low-density amorphous structure of InGaZnO$_{4}$ at 4.75 grams per cubic centimetre, Zn atom (neighbours O at 1.93, 1.93 and 2.00 Å; H at 1.75 Å; nearest metal Ga at 2.85 Å; 1.75 Å from the defect) at an O vacancy holding one H (charge 0; as H on metal; the missing O was bonded to 3 In; nearest metals In at 1.8 Å, In at 2.0 Å, In at 2.2 Å, Zn at 3.1 Å and Zn at 3.3 Å) | LAK on r²SCAN geometries (remark: not checked against measurements; a learned potential made the glass; it may ionize in a larger cell; the isotropic part lacks core polarization; this form is never the stable one in HSE06) | isotropic ⁶⁷Zn hyperfine coupling constant 55.8 MHz | zinc-67 principal hyperfine parameter A of smallest magnitude 51.3 MHz | zinc-67 principal hyperfine parameter A of intermediate magnitude 51.5 MHz | ⁶⁷Zn HFC tensor principal value of greatest magnitude 64.6 MHz
amorphous GaZnO_x (Ga/Zn = 1/5), Zn atom (neighbours O at 1.97, 1.99 and 2.03 Å; nearest metal Zn at 2.54 Å; 4.5 Å from the defect) with the most spin in its sphere at an O vacancy holding one H (charge 0; as H on metal; the missing O was bonded to 2 Ga and 1 Zn; nearest metals Ga at 1.9 Å, Ga at 2.1 Å, Zn at 2.5 Å, Zn at 2.8 Å and Zn at 2.8 Å) | HSE06 on r²SCAN geometries (remark: not checked against measurements; a learned potential made the glass; it may ionize in a larger cell; the isotropic part lacks core polarization; this form is never the stable one in HSE06) | isotropic ⁶⁷Zn hyperfine coupling constant 422 MHz | zinc-67 principal hyperfine parameter A of smallest magnitude 409 MHz | zinc-67 principal hyperfine parameter A of intermediate magnitude 414 MHz | ⁶⁷Zn HFC tensor principal value of greatest magnitude 443 MHz